hexagonal Cu3Sn (P63/mmc) by r²SCAN + SOC + Boltzmann transport (remark: the same calculation in r2SCAN missed its lab check) → electron mean free path at 295 K, as ρλ over the phonon-limited resistivity (along a) 12.9 nm, electron mean free path at 295 K, as ρλ over the phonon-limited resistivity (along c) 15.3 nm, current-weighted electron mean free path at 295 K (along a) 13.5 nm, current-weighted electron mean free path at 295 K (along c) 16.2 nm
Li2AgIn (F-43m) by PBEsol + Boltzmann transport (remark: the same calculation in r2SCAN missed its lab check) → electron mean free path at 295 K, as ρλ over the phonon-limited resistivity 12.8 nm, current-weighted electron mean free path at 295 K 13.3 nm
tetragonal YRu2Si2 (I4/mmm) by PBEsol + Boltzmann transport (remark: the same calculation in r2SCAN missed its lab check) → electron mean free path at 295 K, as ρλ over the phonon-limited resistivity (along a) 8.22 nm, electron mean free path at 295 K, as ρλ over the phonon-limited resistivity (along c) 8.67 nm, current-weighted electron mean free path at 295 K (along a) 8.79 nm, current-weighted electron mean free path at 295 K (along c) 9.16 nm
half-Heusler NiZnSb by r²SCAN + Boltzmann transport (remark: this method missed its lab check) → electron mean free path at 295 K, as ρλ over the phonon-limited resistivity 12.8 nm, current-weighted electron mean free path at 295 K 13.5 nm
tetragonal CaCu2Si2 (I4/mmm) by r²SCAN + Boltzmann transport (remark: this method missed its lab check) → electron mean free path at 295 K, as ρλ over the phonon-limited resistivity (along a) 14.8 nm, electron mean free path at 295 K, as ρλ over the phonon-limited resistivity (along c) 14.5 nm, current-weighted electron mean free path at 295 K (along a) 15.4 nm, current-weighted electron mean free path at 295 K (along c) 15.0 nm
CaF2-type CoSi2 by PBEsol + Boltzmann transport (remark: the same calculation in r2SCAN missed its lab check) → electron mean free path at 295 K, as ρλ over the phonon-limited resistivity 10.3 nm, current-weighted electron mean free path at 295 K 11.0 nm
tetragonal CaAg2Ge2 (I4/mmm) by PBEsol + Boltzmann transport (remark: the same calculation in r2SCAN missed its lab check) → electron mean free path at 295 K, as ρλ over the phonon-limited resistivity (along a) 13.5 nm, electron mean free path at 295 K, as ρλ over the phonon-limited resistivity (along c) 15.2 nm, current-weighted electron mean free path at 295 K (along a) 14.3 nm, current-weighted electron mean free path at 295 K (along c) 15.1 nm
tetragonal MgAl2 (I41/amd) by r²SCAN + Boltzmann transport (remark: this method missed its lab check) → electron mean free path at 295 K, as ρλ over the phonon-limited resistivity (along a) 13.6 nm, electron mean free path at 295 K, as ρλ over the phonon-limited resistivity (along c) 12.9 nm, current-weighted electron mean free path at 295 K (along a) 14.3 nm, current-weighted electron mean free path at 295 K (along c) 13.9 nm
SrNi3Ge2 (P63/mmc) by PBEsol + Boltzmann transport (remark: the same calculation in r2SCAN missed its lab check) → electron mean free path at 295 K, as ρλ over the phonon-limited resistivity (along a) 9.29 nm, electron mean free path at 295 K, as ρλ over the phonon-limited resistivity (along c) 4.97 nm, current-weighted electron mean free path at 295 K (along a) 9.74 nm, current-weighted electron mean free path at 295 K (along c) 6.95 nm
L12 VIr3 by r²SCAN + SOC + Boltzmann transport (remark: the same calculation in r2SCAN missed its lab check) → electron mean free path at 295 K, as ρλ over the phonon-limited resistivity 8.90 nm, current-weighted electron mean free path at 295 K 10.2 nm
Heusler LiAg2In by PBEsol + Boltzmann transport (remark: the same calculation in r2SCAN missed its lab check) → electron mean free path at 295 K, as ρλ over the phonon-limited resistivity 13.6 nm, current-weighted electron mean free path at 295 K 14.3 nm
hexagonal SrAu5 (P6/mmm) by r²SCAN + Boltzmann transport (remark: this method missed its lab check) → electron mean free path at 295 K, as ρλ over the phonon-limited resistivity (along a) 7.36 nm, electron mean free path at 295 K, as ρλ over the phonon-limited resistivity (along c) 10.3 nm, current-weighted electron mean free path at 295 K (along a) 8.40 nm, current-weighted electron mean free path at 295 K (along c) 10.6 nm